Task: estimate the r2SCAN on HSE06 geometries result for Pt substituting for Sn in rutile SnO2 in P4_2/mnm (charge +1, spin 1/2, about D2h symmetry, nucleus: Pt with 6 O at 1.94 to 2.00 Å, part of the defect and with the most spin) (remark: transition-metal guests' couplings missed their lab check; much of the isotropic part may be the PAW potential's error; the orbital term is left out, and may be large; in a test radical the isotropic part was over 25% off the all-electron value).
Answer: ¹⁹⁵Pt isotropic hyperfine constant -389 MHz

Task: estimate the DD-PBE0 on HSE06 geometries result for Pt substituting for Si in 3C-SiC (3C polytype, charge +1, spin 1/2, about C1 symmetry, nucleus: Pt with 4 C at 2.01 to 2.03 Å, part of the defect and with the most spin) (remark: transition-metal guests' couplings missed their lab check; much of the isotropic part may be the PAW potential's error; the orbital term is left out, and may be large).
Answer: ¹⁹⁵Pt isotropic hyperfine constant -478 MHz